Simulation summary

F-terminated α-cristobalite SiO2(101) (4.9 F nm⁻²), etch step (*O)3SiF + CF4(g) → (*O)2SiF2 + *OCF3 (CF4 breaking the Si-O back bond), supercell cross-section 1.63 nm²
functional: r²SCAN+rVV10
remark: charges from the smooth valence density
combined Bader charge at the saddle point of the atoms originally in the gas phase: -0.06 e
net charge of the gas-derived atoms from Bader analysis of the adsorbed product state: -0.27 e